crystal; space group; system; method; remark; result
PtAgO2; C2/m, no. 12; -; hybrid DFT (HSE06); -; computed E_g 1.17 eV
TaSi2; P3_212, no. 153; Pb incorporated on the Ta sublattice, 1 of 9 replaced; DFT-PBEsol; -; energy of substitution 6.12 eV
TiRh2Al8; Immm, no. 71; Co incorporated on the Rh sublattice, 1 of 6 replaced; DFT (r2SCAN); -; "a 3.914 Å; b-axis length 7.441 Å; c 11.44 Å; average of the 10 shortest interatomic distances from the doping site 2.575 Å; relative change in volume per atom -0.939 %"
SbSeO; -; ultrathin sheet; HSEsol; -; IP 5.26 eV
LaPtAuGa2(110); P4/nmm, no. 129; 6.6 Å thick; hybrid DFT (HSE06); -; E_vac − E_F 3.78 eV
RbSr2O6I; R-3, no. 148; Cl incorporated on the I sublattice, 1 of 4 replaced; hybrid DFT (HSE06); -; "computed maximum gap around the Fermi energy 3.818 eV; computed E_LUMO − E_HOMO 3.818 eV"
V2ZnN; R-3m; (11-20) surface, 8.6 Å film; PET-OMat-S (machine-learned potential); -; surface energy 2.09 J/m^2
In5Ga2As3Sb4; Cm; Ge substituting for Ga (next to 1 As and 3 Sb), 1 in 6; SCAN+rVV10; doubtful: it includes the strain energy of another functional's geometry; energy of substitution 0.82 eV
ZnB2C8N8; P-3m1, no. 164; ultrathin sheet, 1 monolayer; DFT (LDA); doubtful: it includes the strain energy of another functional's geometry; ΔE_f 0.32 eV per atom
TaNbW2; P4/mmm, no. 123; Hf incorporated on the Ta sublattice, 1 of 8 replaced; PET-OMAD-S (machine-learned potential); -; energy of substitution 0.56 eV
Sr2ZrTiO6; C2/m, no. 12; Ag incorporated on the Sr sublattice, 1 of 6 replaced; hybrid DFT (HSE06); doubtful: it includes the strain energy of another functional's geometry; energy of substitution 7.70 eV
SrZnO2; R-3m, no. 166; -; rigid-ion Morse (force field); doubtful: it relaxed to a cell whose proportions differ from the given one's by over 8%; "elastic tensor component C11 54.09 GPa; elastic tensor component C12 22.18 GPa; elastic tensor component C13 34.88 GPa; elastic tensor component C33 205.2 GPa; elastic tensor component C44 -36.29 GPa"
InTeS2; R-3m; (11-20) surface, 13.2 Å film; DFT (r2SCAN); -; density of states N(E) averaged over approximately E_F ± 0.2 eV 0.251 states/eV per atom
Ta5Mo2; C2/m, no. 12; -; hybrid DFT (HSE06); doubtful: it includes the strain energy of another functional's geometry; ΔE_f -0.16 eV per atom
Al2Se2Te; I4_1md, no. 109; -; DFT (r2SCAN); -; "a 7.323 Å; c 10.80 Å"
Pd2Ag7(0001); P-31m, no. 162; 13.9 Å thick; DFT-PBEsol; doubtful; density of states N(E) averaged over approximately E_F ± 0.2 eV 0.289 states/eV per atom